Calculated properties

antifluorite K2Se, (111) surface plane, 8.6 Å thick layer; LDA; mean nearest-neighbour distance: 3.215 Å; height difference between the highest and lowest nuclei in the film: 6.435 Å; separation of the closest pair of atoms: 3.205 Å
tetragonal ordered Ba0.5Sr0.5HfO3 (I-42m), (100) surface plane, 11.6 Å thick layer; PBEsol; mean nearest-neighbour distance: 2.127 Å; height difference between the highest and lowest nuclei in the film: 10.69 Å; separation of the closest pair of atoms: 1.920 Å
orthorhombic ordered GaP0.8As0.2 (Imm2), (100) surface plane, 3.9 Å thick layer; PBE; mean nearest-neighbour distance: 2.323 Å; height difference between the highest and lowest nuclei in the film: 2.819 Å; separation of the closest pair of atoms: 2.306 Å
ferroelectric orthorhombic HfO2, (100) surface plane, 7.8 Å thick layer; PBEsol; mean nearest-neighbour distance: 1.992 Å; height difference between the highest and lowest nuclei in the film: 7.300 Å; separation of the closest pair of atoms: 1.961 Å
orthorhombic HfZr2N3 (Pmmn), (010) surface plane, 6.9 Å thick layer; PBE; mean nearest-neighbour distance: 2.215 Å; height difference between the highest and lowest nuclei in the film: 4.773 Å; separation of the closest pair of atoms: 2.137 Å
tetragonal HfTi2N3 (I4/mmm), (110) surface plane, 6.5 Å thick layer; PBEsol; mean nearest-neighbour distance: 2.063 Å; height difference between the highest and lowest nuclei in the film: 4.545 Å; separation of the closest pair of atoms: 1.979 Å
cubic Rb2KCrF6 (Fm-3m), (110) surface plane, 12.7 Å thick layer; PBE; mean nearest-neighbour distance: 2.182 Å; height difference between the highest and lowest nuclei in the film: 11.71 Å; separation of the closest pair of atoms: 1.894 Å
L10 CoPt, (110) surface plane, 11.3 Å thick layer; PBEsol; mean nearest-neighbour distance: 2.565 Å; height difference between the highest and lowest nuclei in the film: 9.382 Å; separation of the closest pair of atoms: 2.526 Å
hexagonal NbMoN2 (P63/mmc), (11-20) surface plane, 4.3 Å thick layer; PBE; mean nearest-neighbour distance: 2.067 Å; height difference between the highest and lowest nuclei in the film: 2.777 Å; separation of the closest pair of atoms: 2.019 Å
monoclinic MoSeS (C2/m), freestanding sheet, 2L; r²SCAN+D3(BJ); mean nearest-neighbour distance: 2.441 Å; distance between the outermost atomic planes: 9.856 Å; mean interlayer d-spacing: 6.437 Å
1H-CaAlSi (P-6m2), (11-20) surface, 4.2 Å film; PBE; mean nearest-neighbour distance: 2.655 Å; height difference between the highest and lowest nuclei in the film: 2.488 Å; separation of the closest pair of atoms: 2.417 Å
Au3In, (100)-cut slab, around 7 angstroms thick, outermost gold swapped out for lithium; PBEsol; mean nearest-neighbour distance: 2.767 Å; distance between the outermost atomic planes: 4.458 Å; nearest-neighbour distance from a substitution site to the rest of the slab: 2.731 Å